Computed values

Calculations on a lead atom occupying a gallium lattice site in GaZn2Ir4Mg in P4/mmm, tetragonal (1/4 substitution) with r2SCAN+SOC (remark: doubtful: it includes the strain energy of another functional's geometry) yield a substitution energy E_sub of 2.39 eV.
Calculations on WTa2N3 in P-6m2, hexagonal with PBEsol yield a D(E) averaged from about 0.2 eV below to about 0.2 eV above EF of 0.363 states/eV per atom, a VRH shear modulus G of 210.2 GPa, an isotropic Young's modulus in the Voigt–Reuss–Hill (VRH) scheme of 531.5 GPa, an elastic tensor component C11 of 654.9 GPa, an elastic tensor component C12 of 202.8 GPa and an elastic tensor component C13 of 227.7 GPa.
Calculations on Cu4NiCo5 in P3m1, trigonal with LDA (remark: doubtful: it includes the strain energy of another functional's geometry) yield a formation enthalpy of 0.12 eV/atom.
Calculations on a neutral oxygen vacancy (3-fold site) in ReIn6O12 in R-3, rhombohedral (38 atoms/cell) with revM06 (remark: doubtful) yield a theoretical largest eigenvalue gap in the neighborhood of the Fermi level of 2.927 eV.
With r2SCAN-L, we obtain for InRuLa in P31m, trigonal a D(E) averaged from about 0.4 eV below to about 0.4 eV above EF of 0.761 states/eV per atom.
With r2SCAN, we obtain for a gold atom occupying a ruthenium lattice site in RuTa2 in P-3m1, trigonal (1/12 substitution) a lattice constant a of 4.536 Å, a cell length c of 5.533 Å, a ⟨d⟩ from the doped site to its 8 NNs of 2.818 Å and a relative change in volume per atom of 0.755 %.
Calculations on a (11-20)-oriented In3AuCo surface in P3m1, trigonal (film thickness 6.7 Å) with r2SCAN yield an average nearest-neighbor distance ⟨dNN⟩ of 2.675 Å, a slab thickness between the outermost nuclei of 4.966 Å and a shortest interatomic distance d_min of 2.556 Å.
With HSE06, we obtain for a (010)-oriented AlInS2 surface in Ima2, orthorhombic (film thickness 4.5 Å) an average nearest-neighbor distance ⟨dNN⟩ of 2.306 Å, a slab thickness between the outermost nuclei of 2.965 Å and a shortest interatomic distance d_min of 2.095 Å.